monoclinic Ga2AsN in Cm by SOGGA → energy of mixing from GaN and GaAs in the P63mc structure 169.0 meV/atom
trigonal Ga8AsN7 in P3m1 by LDA (remark: doubtful: it includes the strain energy of another functional's geometry) → energy of mixing from GaN and GaAs in the P63mc structure 150.3 meV/atom